First-principles data

Task: estimate the HISS result for oxygen vacancy (V_O) close to the interface between amorphous Al$_2$O$_3$ and amorphous InGaZnO$_4$ (1.2 Å into the amorphous Al2O3 from interface 1) (remark: one site in one model; a metastable level in HSE06; includes a wider rearrangement of the stack; the same calculation in HSE06 missed its lab check).
Answer: defect level (+1/0) above E$_V$ of a-InGaZnO$_4$ 2.94 eV

Q: What does HSE06 give for an O vacancy with added N near the interface of amorphous SiO2 on amorphous InGaZnO4 (model 2) (1.3 Å into the amorphous InGaZnO4 from interface 2) (remark: one site in one model; includes a wider rearrangement of the stack; this method missed its lab check)?
A: The defect level (+3/+2) above E$_V$ of a-InGaZnO$_4$ is 1.58 eV.

Task: estimate the HISS result for H_i near the a-HfO$_2$/a-InGaZnO$_4$ interface (5.2 Å into the amorphous HfO2 from interface 1, bonded to 1 O at charge +1, bonded to 2 Hf at charge -1) (remark: one site in one model; one charge is only metastable; not converged with the cell's size; the same calculation in HSE06 missed its lab check).
Answer: defect level (+1/-1) above E$_V$ of a-InGaZnO$_4$ 4.80 eV